Computed values

Q: What does ωB97X-D3(BJ) give for gaseous SiH(NEt2)⁻ (doublet, anion of: (diethylamido)hydridosilicon) (remark: more diffuse functions might bind the anion more)?
A: The zero-point vibrational energy is 3.955 eV.

Q: What does ωB97X-D3(BJ) give for gaseous Mg(allyl)2⁻ (doublet, rearranged, anion of: bis(allyl)magnesium)?
A: The zero-point vibrational energy is 3.706 eV.